r2SCAN+rVV10 run on hydroxylated (101) face of α-cristobalite SiO₂ with 4.9 OH nm⁻² present as single silanols, band of the antisymmetric C-H stretch of CH2 bonded to C and Zn (one mode per cell) at the reacting site after the step O-SiMe3* + ZnEt2 → O-ZnEt* + SiMe3Et (earlier: SiMe3(NMe2) binds at O-H and loses NMe2 as HNMe2), 1.6 nm² supercell (remark: the product may have lower forms) finished: mean length of the stretching bonds = 1.097 Å, Cartesian force constant between the bond's two atoms (along the bond) = 29.1 eV/Å²